Simulation summary

At the r2SCAN level, neutral H at an interstitial site in cubic BaCaZnIn [F-43m] (32-atom simulation cell) shows a maximum host-atom displacement of 0.128 Å.
According to r2SCAN, tetragonal zinc selenide(001) [P42/mnm] (12.0 Å thick film) has a surface energy σ of 0.4 J m⁻². When ZnSe (F-43m) is measured, the surface energy is 0.6 J/m² ((110) face, fracture energy, fracture experiments).
According to rev-vdW-DF2, K2NiF4-type Sr2VO4(001) (18.9 Å thick film) has a N(E) within ~0.2 eV of E_F of 0.362 states/eV per atom and a DOS spin polarization near E_F of 83.75 %.
At the HSE06 level, cubic MgS2(001) [Pa-3] (12.1 Å thick film) shows a VBM depth below vacuum of 6.2 eV.